DFT results

Within HSE, Sn on Hf's site next to a vacancy of O in monoclinic HfO2 (P21/c) (on the O site with 3 Hf neighbours at a mean 2.08 Å, net spin 0 μB at charge +2 and 1 μB at charge +1, in a metastable form at charge +2) (remark: one charge is never the lowest (negative U); the host also self-traps holes; such energies were too low in their lab check) is found to have a vertical optical emission energy, defect to valence band, charge +1 before capture of 1.71 eV and a vertical photoionisation energy for hole release from charge state +2 of 4.64 eV.